DFT results

[PBEsol ΔSCF on r2SCAN+rVV10 geometries] low-cristobalite SiO₂ (101) facet terminated by single silanols at 4.9/nm², C atom (in C12H15HfO; bonded to H, 2 C and Hf; one of 8 alike) of the adsorbed product of the step O-Hf(MeCp)2(OMe)* + H2O + H2O → O-Hf(MeCp)2(OH)* + MeOH + H2O (earlier: Hf(MeCp)2Me(OMe) binds at O-H and loses Me as CH4), surface concentration Γ = 0.61 nm⁻² (remark: not checked against measurements; the product may have lower forms): core-level C 1s binding-energy shift (relative to C bonded to H, 2 C and Hf in gaseous Hf(MeCp)2Me(OMe), 1.42, 1.42 and 2.50 Å from its heavy neighbours) = 0.43 eV